Computed values

Calculations on Pb4TeSe3 in Pm-3m (-2.4% uniaxial deformation along [111]) with PET-MAD-S 1.6 (machine-learned potential) yield a volume of 30.9 Å³/atom.
With DFT-PBEsol, we obtain for AlB2-type NbB2 in P6/mmm (+1% uniaxial strain along [0001]) a volume of 9.1 Å³/atom.
With LAK, we obtain for antifluorite Li2O ((111) biaxial strain, ε = -2%) (remark: doubtful: the cell isn't fully relaxed) an energy relative to the unstrained cell of 4.066 meV/atom and a mean in-plane stress, positive in tension of -5.297 GPa.
Calculations on matlockite-type BaFI in P4/nmm with mBJ (remark: doubtful) yield a hole mass (harmonic mean over directions) of 1.166 m_e.
Calculations on BaZr3O6 in R32 (at a pressure of 10 GPa) with DFT-r2SCAN yield a calculated band gap of 0.00 eV.
With DFT-PBE, we obtain for NbN in Fm-3m (remark: without LO-TO splitting) a highest zone-center phonon of 378 cm-1.
Calculations on TaSiC2 in R3m with PET-MAD-S 1.6 (machine-learned potential) yield a lowest optical phonon at the zone centre (negative if imaginary) of 179.7 cm⁻¹.
Experiment gives Pd (Fm-3m) a = 3.89 Å (cubic) and a density of 12.02 g/cm³ (wrought metal). With DFT-PBE, we obtain for fcc Pd a lattice constant a of 3.945 Å, a density of 11.52 g/cm³ and a mean distance to the nearest neighbour of 2.789 Å.